Calculated properties

With CHGNet 0.3.0 (machine-learned potential), we obtain for Sc2In2Al3N7 (space group R3m) (-2% biaxial strain in the (0001) plane) a strain energy of 9.662 meV per atom and an average in-plane stress (σ_xx + σ_yy)/2 (tensile > 0) of -7.155 GPa.
With PET-OMat-S (machine-learned potential), we obtain for NaNiSe2 (space group #15) ((001) biaxial strain, ε = +2%) (remark: doubtful: it relaxed to a cell whose proportions differ from the given one's by over 8%) a strain energy of 3.364 meV per atom and an average in-plane stress (σ_xx + σ_yy)/2 (tensile > 0) of 1.177 GPa.
With CHGNet 0.3.0 (machine-learned potential), we obtain for B2 ZrCu (under biaxial strain of +1.5% in the (001) plane, other dimensions fixed) a strain energy of 4.760 meV per atom and an average in-plane stress (σ_xx + σ_yy)/2 (tensile > 0) of 2.855 GPa.
Calculations on PdNiGeSi (space group #99) (under biaxial strain of +1.6% in the (100) plane, other dimensions fixed) with PET-OMat-S (machine-learned potential) yield a strain energy of 6.427 meV per atom and an average in-plane stress (σ_xx + σ_yy)/2 (tensile > 0) of 4.444 GPa.
With PBE, we obtain for GeHf2O6 (space group #21) (under biaxial strain of +2% in the (100) plane, other dimensions fixed) a strain energy of 8.982 meV per atom and an average in-plane stress (σ_xx + σ_yy)/2 (tensile > 0) of 3.269 GPa.
Calculations on B33 ZrNi (space group Cmcm) (-2.4% biaxial strain in the (001) plane) with PET-OMAD-S (machine-learned potential) yield a strain energy of 7.808 meV per atom and an average in-plane stress (σ_xx + σ_yy)/2 (tensile > 0) of -3.274 GPa.
Calculations on WMoS2Se2 (space group #187) ((0001) biaxial strain, ε = +1.5%) with r²SCAN+rVV10 yield a strain energy of 6.832 meV per atom and an average in-plane stress (σ_xx + σ_yy)/2 (tensile > 0) of 3.768 GPa.
With GFN1-xTB (tight binding), we obtain for In6PAs5 (space group #8) ((100) biaxial strain, ε = -1.5%) a strain energy of 1.931 meV per atom and an average in-plane stress (σ_xx + σ_yy)/2 (tensile > 0) of -0.756 GPa.
Calculations on Ba2STe (space group R-3m) (-0.75% biaxial strain in the (0001) plane) with PBEsol+D3 yield a strain energy of 0.788 meV per atom and an average in-plane stress (σ_xx + σ_yy)/2 (tensile > 0) of -0.430 GPa.
With PBE, we obtain for cubic perovskite BaTiO3 ((001) biaxial strain, ε = -4.5%) a strain energy of 60.90 meV per atom and an average in-plane stress (σ_xx + σ_yy)/2 (tensile > 0) of -17.87 GPa.
With SevenNet-0 (machine-learned potential), we obtain for NiCuSe2S2 (space group #10) (+2.25% [010]/[100] shear strain) a strain energy of 0.119 meV per atom and a τ of 0.101 GPa.
With r2SCAN, we obtain for CdSnO3 (space group C2/m) (+1.2% uniaxial strain along [010]) a strain energy of 1.039 meV per atom and a uniaxial tensile stress (negative in compression) of 2.232 GPa.
With PBEsol, we obtain for a sheet of HfZrSn2Se8 (-2.4% uniaxial strain in its plane, at right angles to a shortest lattice vector) a strain energy of 3.707 meV per atom and a uniaxial stress (tension positive) of -1.041 N/m.
With PET-OMAD-S (machine-learned potential), we obtain for Sn7Si5 (space group #156) ((0001) biaxial strain, ε = -1%) a strain energy of 1.742 meV per atom and an average in-plane stress (σ_xx + σ_yy)/2 (tensile > 0) of -1.004 GPa.
Calculations on ordered Cd0.2Zn0.8O (space group #8) ((001) biaxial strain, ε = -1.6%) with PBEsol yield a strain energy of 2.574 meV per atom and an average in-plane stress (σ_xx + σ_yy)/2 (tensile > 0) of -1.941 GPa.
With PBE, we obtain for ZrGe2SiO8 (space group #5) ((001) biaxial strain, ε = -3%) a strain energy of 2.330 meV per atom and an average in-plane stress (σ_xx + σ_yy)/2 (tensile > 0) of -0.701 GPa.
With PBEsol, we obtain for MgZn2O3 (space group #12) ((001) biaxial strain, ε = +1.5%) a strain energy of 4.281 meV per atom and an average in-plane stress (σ_xx + σ_yy)/2 (tensile > 0) of 4.914 GPa.
Calculations on B2 MgAg ((001) biaxial strain, ε = +1.5%) with PET-OMAD-S (machine-learned potential) yield a strain energy of 1.309 meV per atom and an average in-plane stress (σ_xx + σ_yy)/2 (tensile > 0) of 0.811 GPa.
Calculations on PbFCl-type LaOCl (under biaxial strain of +3% in the (001) plane, other dimensions fixed) with AM05 yield a strain energy of 19.19 meV per atom and an average in-plane stress (σ_xx + σ_yy)/2 (tensile > 0) of 4.979 GPa.
With SevenNet-0 (machine-learned potential), we obtain for Mo6PtAl (space group #200) (uniaxially strained by +1% along [001]) a strain energy of 1.781 meV per atom and a uniaxial tensile stress (negative in compression) of 3.640 GPa.
Calculations on Fe7Co (space group #10) ((100) biaxial strain, ε = +1.6%) with MACE-MPA-0 (machine-learned potential) yield a strain energy of 7.811 meV per atom and an average in-plane stress (σ_xx + σ_yy)/2 (tensile > 0) of 6.493 GPa.
With PET-MAD-S 1.6 (machine-learned potential), we obtain for SrLuAl4Ge4 (space group #10) ((001) biaxial strain, ε = +0.8%) a strain energy of 1.101 meV per atom and an average in-plane stress (σ_xx + σ_yy)/2 (tensile > 0) of 1.016 GPa.
Calculations on rutile GeO2 ((100) biaxial strain, ε = -1%) with PBE yield a strain energy of 2.368 meV per atom and an average in-plane stress (σ_xx + σ_yy)/2 (tensile > 0) of -3.641 GPa.
Calculations on PbSnSeTe (space group #123) (uniaxially strained by +2% along [110]) with LDA yield a strain energy of 4.650 meV per atom and a uniaxial tensile stress (negative in compression) of 2.561 GPa.